trigonal F6 Na1 Sr1 V1 (P312, No. 149), neutral strontium interstitial, supercell size: 27 atoms by DFT-r2SCAN -> largest shift of a host atom 1.555 Å
orthorhombic Ge6 Ta5 V5 (Amm2, No. 38) by DFT (LDA) -> density of states within about 0.4 eV of the Fermi level 0.697 states/eV per atom
Ca4AuSnN2 (Amm2), (010) surface, 3.5 Å film by HSEsol (remark: doubtful: the cells may differ in a second way, such as a distortion that only some of them made, so their differences needn't come from the stated change) -> density of states within about 0.2 eV of the Fermi level 0.268 states/eV per atom
orthorhombic Mg1 S2 Zn1 (Pna2₁, No. 33), neutral sulfur vacancy defect (site 2 of 2), supercell size: 32 atoms by DFT-PBEsol -> calculated widest gap near the Fermi level 2.395 eV, calculated gap between filled and empty levels 2.395 eV
rhombohedral dibarium nitride(101̄1) surface (R3̄m, No. 166), 13.4-Å-thick slab by DFT-r2SCAN -> surface energy 0.29 J/m2
cubic Mo1 Ta2 W1 (Fm3̄m, No. 225) by rMS-RPBEl -> density of states within about 0.4 eV of the Fermi level 0.739 states/eV per atom
trigonal As2 Ca2 Ra1(112̄0) surface (P3̄m1, No. 164), 7.3-Å-thick slab by HISS -> calculated band gap 1.27 eV
trigonal C1 V2 (P3̄m1, No. 164), bismuth substitutional on vanadium, x_Bi = 8.33% by r²SCAN+SOC -> density of states within about 0.4 eV of the Fermi level 0.517 states/eV per atom
Co7 Nb2, film with its surfaces parallel to the (001) planes, roughly 12 angstroms thick by DFT-r2SCAN (remark: doubtful) -> work function 4.80 eV
pyrochlore Lu2Ti2O7 (Fd-3m) by DD-PBE0 -> calculated widest gap near the Fermi level 4.413 eV, calculated gap between filled and empty levels 4.413 eV
W2B2C (Imm2) by PET-MAD-S 1.6 (machine-learned potential) -> bulk modulus 311 GPa
MnS2O6F2 (P-3) by PBEsol+SOC -> largest spin moment on one atom 4.526 μB, largest orbital moment on one atom, in size 0.000 μB
1T-hafnium ditelluride (P3̄m1, No. 164) by r²SCAN+D3(BJ) (remark: doubtful) -> density of states within about 0.4 eV of the Fermi level 0.179 states/eV per atom
orthorhombic lithium metasilicate (Cmc2₁, No. 36), germanium substitutional on silicon, 1/6 substitution by DFT (LDA) (remark: doubtful: it includes the strain energy of another functional's geometry) -> substitution energy 3.86 eV
orthorhombic Ba5 P2 Sb1 (Fmmm, No. 69), neutral phosphorus vacancy defect, supercell size: 32 atoms by DFT-PBEsol -> density of states within about 0.4 eV of the Fermi level 0.756 states/eV per atom
Ba2ZnBiSb (Cmc21) by DFT-r2SCAN -> volume 37.6 Å³/atom
cubic Na3 Nb1 Se4(001) surface (I4̄3m, No. 217), 18.4-Å-thick slab by MS2 -> calculated band gap 1.62 eV
TaNbW2 (Fm-3m) by PET-OMAD-S (machine-learned potential) -> energy of formation -0.04 eV/atom
hexagonal Cu1 Ge2 La2 Ni1(112̄0) surface (P6̄m2, No. 187), 8.3-Å-thick slab by r²SCAN+rVV10 -> calculated band gap 0.00 eV
tetragonal Au4 Cu1 (I4/m, No. 87) by DFT-PBEsol -> lattice constant a 6.416 Å, lattice constant c 3.890 Å, density 17.66 g/cm³, mean distance to the nearest neighbour 2.782 Å, shortest distance between two atoms 2.782 Å
In4Ga3PAs6 (P1), neutral As interstitial, 28-atom cell, from the pure elements by DFT-HSE06 (remark: doubtful: it includes the strain energy of another functional's geometry) -> defect formation energy 2.97 eV
tetragonal Fr1 Li1 Mg1 Te2(100) surface (I4̄m2, No. 119), 11.5-Å-thick slab by DFT-PBEsol -> surface energy 0.45 J/m2
monoclinic Ge1 La2 Ni1 O6 (C2/m, No. 12), aluminum substitutional on germanium, 1/4 substitution by DFT-PBEsol (remark: not the ground state) -> substitution energy -2.80 eV
hexagonal Bi1 Pt2 Sn1(112̄0) surface (P6̄m2, No. 187), 8.5-Å-thick slab by DFT-r2SCAN -> surface energy 0.85 J/m2
tetragonal Cd3 Mg2 Te5(100) surface (I4̄m2, No. 119), 9.2-Å-thick slab by DFT-PBEsol -> ionization energy 5.53 eV
Au2AgAl (P4/mmm), (110) surface, 4.4 Å film by LDA (VWN) -> density of states within about 0.2 eV of the Fermi level 0.514 states/eV per atom
monoclinic Ag2 Bi1 K1 Na3 Sb1 (Pm, No. 6) by DFT-PBEsol (remark: doubtful) -> static permittivity 19.2
trigonal Cr1 F6 In1 Sn1 (P3, No. 143) by LDA+U -> net moment 0.33 μB/atom
rhombohedral Au1 Rh4 Ti3(101̄0) surface (R3̄m, No. 166), 5.0-Å-thick slab by DFT-PBEsol -> calculated band gap 0.00 eV
monoclinic Mg1 Sn5 Te6 (C2/m, No. 12) by rVV10 (remark: doubtful: the gap is so narrow that the bands may be inverted) -> mean electron mass 0.21 m_e
trigonal C1 Hf1 N1 Zr1 (P3m1, No. 156), molybdenum substitutional on hafnium (next to 6 C), 1/8 substitution by r²SCAN+SOC -> density of states within about 0.4 eV of the Fermi level 0.274 states/eV per atom
tetragonal Ag1 As8 Ba4 Cu4 Li3 (I4̄2m, No. 121) by DFT-PBEsol -> volume 20.3 Å³/atom